First-principles data

Compound & Symmetry & Functional & Remark & Excess enthalpy over a mechanical mixture of I212121 KAlSTe and I212121 KAlSeTe [meV/atom] \\
\hline
monoclinic K2Al2SeSTe2 & C2 & r²SCAN & doubtful: the cell and its end members may not have kept one structure & -1.147 \\